Formula  Space group  System  Theory  Remark  Result
Al5GaSe6  Cm  -  r2SCAN+D3(BJ)  -  hole mass (harmonic mean over directions) 0.467 m_e
Ba₄SrB₃N₆  Im-3m  neutral N-site vacancy (VN), 28 atoms per supercell  HSE06  -  density of states within about 0.4 eV of the Fermi level 0.303 states/eV per atom
(100) tetragonal Sr₂FeMoO₆ surface  I4/m  8.3 Å thin film  LDA  doubtful: it includes the strain energy of another functional's geometry  surface energy 1.48 J/m²
HfW₂MoSi₈  Fmmm  -  PBEsol  -  density of states within about 0.4 eV of the Fermi level 0.291 states/eV per atom
CsRb₃Pd₂H₈  P-4  -  PBEsol  -  formation energy -0.31 eV per atom
Y₃AlN  Cmcm  -  HSE06  -  density of states within about 0.4 eV of the Fermi level 0.532 states/eV per atom
TaMo8  I4/mmm  (100) surface, 9.4 Å film  HSE06  doubtful  density of states within about 0.2 eV of the Fermi level 0.712 states/eV per atom
(010) Sc₃Zn₄Al₂ surface  C2/m  6.5 Å thin film  r2SCAN  -  work function 4.14 eV